We ran r²SCANh on Fr2NaGaCl3F3 (space group Fmm2) (remark: doubtful: it includes the strain energy of another functional's geometry) and found that its mixing enthalpy with respect to Fm-3m Fr2NaGaF6 and Fm-3m Fr2NaGaCl6 is 58.82 meV per atom.